Calculated properties

r2SCAN predicts that trigonal Al2 Co3 Fe1 (P-3m1) has a net spin moment of 0.85 μ_B/atom.

r2SCAN predicts that monoclinic C1 N1 Na1 O1 (Cm) has a formation energy per atom of -1.04 eV atom⁻¹.

r2SCAN predicts that anti-Ruddlesden–Popper Ca4As2O (I4/mmm) has a mass per unit volume of 3.42 g/cc, an energy above the convex hull of competing phases of -51 meV atom⁻¹ and an atomisation energy per atom of 4.37 eV atom⁻¹.

r2SCAN gives the (012) surface of TiVN (Pmn21) a surface energy per unit area of 2.56 J/m².